Simulation summary

* zinc-blende hafnium monocarbide, Ga substituting for Hf (Ga_Hf), 1 in 16: DFT-PBE lattice constant a 5.021 Å, average distance from the impurity site to the 4 nearest atoms 2.142 Å, change in average atomic volume -1.116 %
* ordered Hf0.5Ti0.5Se2 (P-3m1, trigonal): PBE+D3(BJ) lattice constant a 3.607 Å, length of lattice vector c 11.89 Å
* Al2InGaP3As (Cm), Zn substituting for Al (next to 2 As and 2 P), 1 in 12: DFT-PBE lattice constant a 13.32 Å, lattice parameter b 4.001 Å, length of lattice vector c 6.942 Å, average distance from the impurity site to the 4 nearest atoms 2.404 Å, change in average atomic volume -0.123 %
* WMoS2Te2 (P-6m2): rev-vdW-DF2 lattice constant a 3.335 Å, length of lattice vector c 13.31 Å
* D023 zirconium trialuminide, Hf substituting for Zr (Hf_Zr), 25% Hf: DFT (r2SCAN) lattice constant a 3.993 Å, length of lattice vector c 17.16 Å, average distance from the impurity site to the 12 nearest atoms 2.890 Å, change in average atomic volume -0.533 %
* 1T-PtSe2 (P-3m1): PBE+D3(BJ) lattice constant a 3.772 Å, length of lattice vector c 4.824 Å, volumetric mass density 9.861 g/cm^3, mean nearest-neighbor separation 2.526 Å, mean nearest-neighbour (NN) distance of selenium for a coordination number of 3 2.526 Å; vs measured: a = 3.732, c = 5.072 Å (CdI2 type), density = 9.53 g/cm³
* silicon-I, substitutional As impurity (As_Si), 1 in 32: DFT-PBE lattice constant a 5.476 Å, average distance from the impurity site to the 4 nearest atoms 2.445 Å, change in average atomic volume 0.025 %
* W2MoVS8 (P3m1), Sb substituting for S (site 6 of 8), 12.5% Sb: PBE+D3(BJ) lattice constant a 3.144 Å, length of lattice vector c 24.77 Å, average distance from the impurity site to the 3 nearest atoms 2.896 Å, change in average atomic volume 3.191 %